First-principles data

r²SCAN gives wurtz-kesterite CZSiS a largest longitudinal e of 0.19 C/m², a largest longitudinal d of 1.7 pC/N, a largest shear d of 2.7 pC/N, a size of hydrostatic d of 0.5 pC/N, a largest longitudinal g of 21.4 mV m/N and a largest thickness coupling k2 of 0.3 %.
r²SCAN predicts that quartz-type boron orthophosphate has a largest longitudinal e of 0.14 C/m², a largest longitudinal d of 1.0 pC/N, a largest shear d of 2.0 pC/N, a size of hydrostatic d of 0.0 pC/N, a largest longitudinal g of 20.6 mV m/N and a largest thickness coupling k2 of 0.2 %.
r2SCAN+rVV10 and r2SCAN gives Al1 La3 Te6 (Cmc21) a largest longitudinal e of 0.06 C/m², a largest longitudinal d of 1.4 pC/N, a largest shear d of 2.5 pC/N, a size of hydrostatic d of 1.3 pC/N, a largest longitudinal g of 12.4 mV m/N and a largest thickness coupling k2 of 0.1 %.
r2SCAN+U and HSE06 predicts that Ca2Cr2O5 (Ima2) has a largest longitudinal e of 0.39 C/m², a largest longitudinal d of 2.8 pC/N, a largest shear d of 5.5 pC/N, a size of hydrostatic d of 1.1 pC/N, a largest longitudinal g of 20.5 mV m/N and a largest thickness coupling k2 of 0.6 %.
r²SCAN gives BaSnTeO6 (P312) a largest longitudinal e of 0.18 C/m², a largest longitudinal d of 1.9 pC/N, a largest shear d of 3.9 pC/N, a size of hydrostatic d of 0.0 pC/N, a largest longitudinal g of 20.9 mV m/N and a largest thickness coupling k2 of 0.2 %.
r²SCAN gives Bi14O16(SeO4)5 (C2) a largest longitudinal e of 0.70 C/m², a largest longitudinal d of 8.0 pC/N, a largest shear d of 11.6 pC/N, a size of hydrostatic d of 2.3 pC/N, a largest longitudinal g of 25.8 mV m/N and a largest thickness coupling k2 of 1.2 %.
r²SCAN gives Bi3 Cu1 S6 Sr1 (Pmc21) a largest longitudinal e of 1.02 C/m², a largest longitudinal d of 31.7 pC/N, a largest shear d of 78.7 pC/N, a size of hydrostatic d of 2.6 pC/N, a largest longitudinal g of 43.8 mV m/N and a largest thickness coupling k2 of 2.1 %.
r2SCAN+U and HSE06 predicts that samarium chromate(V) (SmCrO4) (I4122) has a largest longitudinal e of 0.00 C/m², a largest longitudinal d of 0.0 pC/N, a largest shear d of 3.1 pC/N, a size of hydrostatic d of 0.0 pC/N, a largest longitudinal g of 0.0 mV m/N and a largest thickness coupling k2 of 0.0 %.
r²SCAN predicts that Be1 S2 Zn1 (I-42d) has a largest longitudinal e of 0.01 C/m², a largest longitudinal d of 0.1 pC/N, a largest shear d of 0.5 pC/N, a size of hydrostatic d of 0.0 pC/N, a largest longitudinal g of 1.6 mV m/N and a largest thickness coupling k2 of 0.0 %.
r2SCAN+U and HSE06 gives bismuth iron chromium oxide (Bi2FeCrO6) (R3) a largest longitudinal e of 4.59 C/m², a largest longitudinal d of 41.9 pC/N, a largest shear d of 78.0 pC/N, a size of hydrostatic d of 24.2 pC/N, a largest longitudinal g of 73.3 mV m/N and a largest thickness coupling k2 of 25.8 %.
r²SCAN predicts that gallium(III) iodate (Ga(IO3)3) (P63) has a largest longitudinal e of 1.39 C/m², a largest longitudinal d of 38.0 pC/N, a largest shear d of 39.6 pC/N, a size of hydrostatic d of 32.4 pC/N, a largest longitudinal g of 377 mV m/N and a largest thickness coupling k2 of 40.6 %.
r2SCAN+U and HSE06 predicts that Fe1 Mg1 O6 Te1 (P312) has a largest longitudinal e of 0.43 C/m², a largest longitudinal d of 3.1 pC/N, a largest shear d of 6.7 pC/N, a size of hydrostatic d of 0.0 pC/N, a largest longitudinal g of 23.6 mV m/N and a largest thickness coupling k2 of 0.5 %.
r2SCAN+rVV10 and r2SCAN gives tungsten tetrabromide oxide (WOBr4) (I4) a largest longitudinal e of 2.06 C/m², a largest longitudinal d of 28.3 pC/N, a largest shear d of 26.8 pC/N, a size of hydrostatic d of 12.9 pC/N, a largest longitudinal g of 217 mV m/N and a largest thickness coupling k2 of 43.0 %.
r2SCAN+U and HSE06 gives Ga1 Mo1 O6 Zr1 (P42nm) a largest longitudinal e of 2.07 C/m², a largest longitudinal d of 11.0 pC/N, a largest shear d of 29.1 pC/N, a size of hydrostatic d of 1.1 pC/N, a largest longitudinal g of 11.6 mV m/N and a largest thickness coupling k2 of 1.3 %.
r²SCAN predicts that As1 Au1 Si1 (C2) has a largest longitudinal e of 0.40 C/m², a largest longitudinal d of 3.8 pC/N, a largest shear d of 10.9 pC/N, a size of hydrostatic d of 0.0 pC/N, a largest longitudinal g of 17.8 mV m/N and a largest thickness coupling k2 of 0.3 %.
r²SCAN predicts that Cu2 Se3 Si1 (Cc) has a largest longitudinal e of 0.22 C/m², a largest longitudinal d of 2.4 pC/N, a largest shear d of 2.7 pC/N, a size of hydrostatic d of 0.8 pC/N, a largest longitudinal g of 19.7 mV m/N and a largest thickness coupling k2 of 0.3 %.
r2SCAN+rVV10 and r2SCAN gives AgGaP2S6 (C2) a largest longitudinal e of 0.08 C/m², a largest longitudinal d of 1.2 pC/N, a largest shear d of 4.5 pC/N, a size of hydrostatic d of 0.4 pC/N, a largest longitudinal g of 13.7 mV m/N and a largest thickness coupling k2 of 0.0 %.
r²SCAN predicts that As4 Be1 Sn2 Zn1 (I-42m) has a largest longitudinal e of 0.07 C/m², a largest longitudinal d of 0.7 pC/N, a largest shear d of 1.4 pC/N, a size of hydrostatic d of 0.0 pC/N, a largest longitudinal g of 5.2 mV m/N and a largest thickness coupling k2 of 0.0 %.
r²SCAN gives Ca4 Hf4 O11 (Pm) a largest longitudinal e of 1.09 C/m², a largest longitudinal d of 4.4 pC/N, a largest shear d of 4.9 pC/N, a size of hydrostatic d of 3.5 pC/N, a largest longitudinal g of 15.9 mV m/N and a largest thickness coupling k2 of 1.5 %.
r²SCAN gives As1 In1 O1 Sr1 (P63mc) a largest longitudinal e of 0.51 C/m², a largest longitudinal d of 6.8 pC/N, a largest shear d of 15.9 pC/N, a size of hydrostatic d of 2.7 pC/N, a largest longitudinal g of 55.6 mV m/N and a largest thickness coupling k2 of 2.2 %.
r2SCAN and HSE06 gives ordered Ba0.5Sr0.5CuO2 (Amm2) a largest longitudinal e of 0.38 C/m², a largest longitudinal d of 11.4 pC/N, a largest shear d of 31.0 pC/N, a size of hydrostatic d of 0.1 pC/N, a largest longitudinal g of 91.3 mV m/N and a largest thickness coupling k2 of 1.2 %.
r2SCAN+rVV10 and r2SCAN gives Ag2BeSiTe4 (I-4) a largest longitudinal e of 0.09 C/m², a largest longitudinal d of 1.8 pC/N, a largest shear d of 5.8 pC/N, a size of hydrostatic d of 0.0 pC/N, a largest longitudinal g of 19.1 mV m/N and a largest thickness coupling k2 of 0.1 %.
r2SCAN+U and HSE06 predicts that Ba1 Co1 O2 (P3121) has a largest longitudinal e of 0.55 C/m², a largest longitudinal d of 9.8 pC/N, a largest shear d of 19.8 pC/N, a size of hydrostatic d of 0.0 pC/N, a largest longitudinal g of 82.0 mV m/N and a largest thickness coupling k2 of 2.1 %.
r2SCAN and HSE06 predicts that Ga-1212 (Sr2YCu2GaO7) has a largest longitudinal e of 0.66 C/m², a largest longitudinal d of 3.1 pC/N, a largest shear d of 5.1 pC/N, a size of hydrostatic d of 0.7 pC/N, a largest longitudinal g of 21.4 mV m/N and a largest thickness coupling k2 of 1.1 %.
r²SCAN predicts that Be1 Cd1 Se2 (I-42d) has a largest longitudinal e of 0.09 C/m², a largest longitudinal d of 1.1 pC/N, a largest shear d of 2.2 pC/N, a size of hydrostatic d of 0.0 pC/N, a largest longitudinal g of 13.0 mV m/N and a largest thickness coupling k2 of 0.1 %.
r2SCAN+rVV10 and r2SCAN gives GaGeAsSe (P3m1) a largest longitudinal e of 0.16 C/m², a largest longitudinal d of 2.1 pC/N, a largest shear d of 3.7 pC/N, a size of hydrostatic d of 1.3 pC/N, a largest longitudinal g of 21.4 mV m/N and a largest thickness coupling k2 of 0.3 %.
r²SCAN gives Aurivillius-phase strontium bismuth tantalum oxide (Cmc21) a largest longitudinal e of 5.22 C/m², a largest longitudinal d of 24.7 pC/N, a largest shear d of 48.1 pC/N, a size of hydrostatic d of 27.1 pC/N, a largest longitudinal g of 32.3 mV m/N and a largest thickness coupling k2 of 16.1 %.
r²SCAN gives zinc tantalate (ZnTa2O6) (P321) a largest longitudinal e of 0.17 C/m², a largest longitudinal d of 0.8 pC/N, a largest shear d of 5.4 pC/N, a size of hydrostatic d of 0.0 pC/N, a largest longitudinal g of 3.7 mV m/N and a largest thickness coupling k2 of 0.0 %.
r²SCAN predicts that Mo1 O33 Ta12 (C2) has a largest longitudinal e of 0.04 C/m², a largest longitudinal d of 0.3 pC/N, a largest shear d of 0.7 pC/N, a size of hydrostatic d of 0.0 pC/N, a largest longitudinal g of 1.3 mV m/N and a largest thickness coupling k2 of 0.0 %.
r2SCAN+rVV10 and r2SCAN gives ordered Mg0.4Cd0.2Zn0.4Se (Imm2) a largest longitudinal e of 0.21 C/m², a largest longitudinal d of 3.5 pC/N, a largest shear d of 6.5 pC/N, a size of hydrostatic d of 0.1 pC/N, a largest longitudinal g of 47.4 mV m/N and a largest thickness coupling k2 of 0.6 %.
r2SCAN+U and HSE06 gives Ba1 Co1 O6 Te1 (C2) a largest longitudinal e of 0.31 C/m², a largest longitudinal d of 3.4 pC/N, a largest shear d of 7.2 pC/N, a size of hydrostatic d of 0.4 pC/N, a largest longitudinal g of 31.6 mV m/N and a largest thickness coupling k2 of 0.4 %.
r2SCAN and HSE06 gives MgZn2IrO6 (R3) a largest longitudinal e of 0.86 C/m², a largest longitudinal d of 5.8 pC/N, a largest shear d of 10.8 pC/N, a size of hydrostatic d of 0.5 pC/N, a largest longitudinal g of 30.7 mV m/N and a largest thickness coupling k2 of 1.4 %.